| Crystal | Symmetry | Case | Functional | Remark | Result |
|---|---|---|---|---|---|
| unsupported 6-cation-layer ZrO$_2$ (001) slab cleaved from the tetragonal P42/nmc phase | - | indexed with a = 3.6 Å, b = 3.6 Å, c = 5.2 Å, no adsorbates | r2SCAN on r2SCAN+rVV10 geometries | not checked against measurements | surface formation energy (mean of both faces) 1.4 J m-2; ΔE vs. bulk monoclinic (P21/c) 452.0 meV per cation; bulk energy difference ΔE, parent phase minus monoclinic (P21/c) phase 79.8 meV per cation; magnitude of the vacuum-level offset between the two faces 0.00 eV |
| NiSi2 | Fm-3m | (100) surface, outer planes as cut: Si2/Ni/Si2/Ni at depths of 0.0/1.4/2.7/4.1 Å | rev-vdW-DF2 | not checked against measurements; in this method the crystal is unstable against its neighbouring phases | surface formation energy (at mid-range chemical potentials) 1.6 J m-2; surface formation energy (Si-poor limit) 1.6 J m-2; surface formation energy (Si-rich limit) 1.6 J m-2 |
| HfSi | Pnma | (011) surface, outer planes as cut: Hf2/Si2/Si2/Hf2 at depths of 0.0/0.8/1.5/2.3 Å, axes: 6.9 × 3.8 × 5.2 Å | optB88-vdW//rev-vdW-DF2 | not checked against measurements | surface formation energy 2.2 J m-2 |
| copper (Cu) | Fm$\bar{3}$m | (7 5 -1) surface, non-reconstructed, misoriented from the (110) plane | RPBE on rescaled PBEsol geometries | not checked against measurements | surface formation energy 1.3 J m-2 |
| cobalt disilicide (CoSi$_2$) | - | (375) surface, fluorite-type, no reconstruction, stepped surface with (111) terraces ending in a full Si-Co-Si layer, edge termination ranked most stable by PBEsol at the midpoint of the chemical potential range, minimum coordination number 5 (on Si), 1 extra Si atom per period with respect to the crystal and its terraces | RPBE on rescaled PBEsol geometries | not checked against measurements | surface formation energy (chemical potentials midway between the pure elements' limits) 1.6 J m-2 |
| freestanding ($\bar{1}$11)-oriented monoclinic HfO$_2$ (P21/c) thin film with a thickness of 5 cation layers | - | 1x2 slab supercell without adsorbates | LDA on r2SCAN+rVV10 geometries | not checked against measurements | surface formation energy (mean of both faces) 1.4 J m-2; ΔE vs. bulk monoclinic (P21/c) 379.5 meV per cation; magnitude of the vacuum-level offset between the two faces 0.00 eV |
| vacuum-separated Hf$_{0.5}$Zr$_{0.5}$O$_2$ (100) slab containing 6 cation planes and constructed from the non-centrosymmetric orthorhombic structure (space group Pca2_1) | - | polarization along the c axis, alternating Hf/Zr layers, coverage of 3 H$_2$O per 26 Å² on each surface | r2SCAN on r2SCAN+rVV10 geometries | the same calculation in r2SCAN+rVV10 missed its lab check | surface formation energy (mean of both faces, relative to the crystal and free H2O at 0 K) -0.5 J m-2; mean H$_2$O uptake energy per molecule, relative to the adsorbate-free film (negative if downhill) -1.119 eV |
| isolated slab of 6 cation layers cleaved from bulk brookite TiO$_2$ parallel to (001) | - | indices based on a 9.2 × 5.4 × 5.1 Å unit cell, +2% in-plane biaxial strain, no adsorbates | r2SCAN+rVV10 | not checked against measurements | surface formation energy (mean of both faces, relative to the equally strained crystal) 1.3 J m-2; magnitude of the vacuum-level offset between the two faces 0.00 eV |
| zirconium trialuminide (ZrAl$_3$) | I4/mmm | (101) surface, outer planes as cut: Al/Al/Al/Al at depths of 0.0/0.5/1.0/1.5 Å, number 1 by rising energy of 2 such terminations, which differ deeper down, axes: 4.0 × 4.0 × 17.3 Å | r2SCAN+rVV10//rev-vdW-DF2 | not checked against measurements | surface formation energy (at mid-range chemical potentials) 1.9 J m-2 |
| a free-standing (001) film of 7 cation layers cut from rutile (P42/mnm) SnO2 | - | bare | PBEsol on r2SCAN+rVV10 geometries | not checked against measurements | surface formation energy (mean of both faces) 2.0 J m-2; energy above the bulk P42/mnm rutile phase 808.4 meV per cation; magnitude of the vacuum-level offset between the two faces 0.01 eV |
| tungsten silicide (WSi$_2$) | - | (2 1 -1) surface, C11b structure, unreconstructed, vicinal to (110), third lowest-energy edge termination in PBEsol at midway chemical potentials, whose least coordinated atom is W with 5 neighbours, with 1 fewer Si atom per period than the crystal and its terraces would have | r2SCAN+rVV10 on rescaled PBEsol geometries | not checked against measurements | surface formation energy (chemical potentials midway between the pure elements' limits) 3.6 J m-2 |
| nickel monoaluminide (NiAl) | Pm$\bar{3}$m | (111) surface, outer planes as cut: Al/Ni/Al/Ni at depths of 0.0/0.8/1.7/2.5 Å | RPBE//rev-vdW-DF2 | not checked against measurements | surface formation energy (at mid-range chemical potentials) 1.7 J m-2 |
| CuAl | C2/m | (110) surface, outer planes as cut: Al/Cu/Al/Cu at depths of 0.0/0.5/0.8/1.0 Å, axes: 12.1 × 4.1 × 6.9 Å | r2SCAN+rVV10//rev-vdW-DF2 | not checked against measurements | surface formation energy (at mid-range chemical potentials) 1.9 J m-2 |
| a free-standing (001) film of 6 cation layers cut from β (C2/m) Ga2O3 | - | indexed on a 12.2 × 3.0 × 5.8 Å cell, 2×1 cell, with 2 NH3 taken up on each face per 37 Å² cell | one-shot HSE06 on r2SCAN+rVV10 orbitals and geometries | not checked against measurements | surface formation energy (mean of both faces, relative to the crystal and free NH3 at 0 K) 0.2 J m-2; energy relative to the bulk β (C2/m) phase and free NH3 at 0 K 30.9 meV per cation; mean NH$_3$ uptake energy per molecule, relative to the adsorbate-free film (negative if downhill) -1.497 eV |
| metallic rhodium (Rh) | Fm$\bar{3}$m | (100) surface, assuming the surface does not reconstruct | GGA-PBEsol | not checked against measurements | surface formation energy 2.8 J m-2 |
| titanium disilicide (TiSi$_2$) | Fddd | (001) surface, axes: 4.8 × 8.3 × 8.5 Å | rev-vdW-DF2 | not checked against measurements | surface formation energy 2.1 J m-2 |